Computed values

Formula & Case & Method & Remark & Mean ICOHP of the intact Zr–N back bonds before modification, for surface Zr bonded to 1 O of the added atoms [eV] & avg. ICOHP (Zr–N back bonds, intact), after modification, surface Zr bound to 1 added O [eV] \\
\hline
ZrN(100) surface carrying 7.2 adsorbed oxygen atoms per nm², with no adsorbates beforehand & simulation cell with a 0.84 nm² cross-section parallel to the surface & r2SCAN+rVV10 & a rebuilt layer, which a real surface needn't reach; from a provisional projection; the slab may be too thin & -3.68 & -3.77 \\